vdW-DF2 predicts that W(CO)6 adsorbed on the clean Pt(111) surface (intact molecule, surface coverage 0.94 nm^-2) (remark: at best metastable, as a reacted form is lower in r2SCAN+rVV10) has a shortest interfacial C-Pt bond, adsorbate C to substrate Pt of 2.00 angstrom.